Computed values

formula; case; functional; mean bond length from Sn to the ligand's carboxyl O [Å]; mean bond length from Sn to water [Å]; number of hydrogen bonds donated to the outer waters; number of hydrogen bonds accepted from the outer waters
[Sn(C₂H₃O₂)(H₂O)₃]+ (solvent: water); "seesaw, singlet, ligand bound by 1 carboxyl O; ligand, in any protonation state: acetate"; B3LYP-D4/C-PCM with 12 explicit outer waters; 2.352; 2.361; 5; 5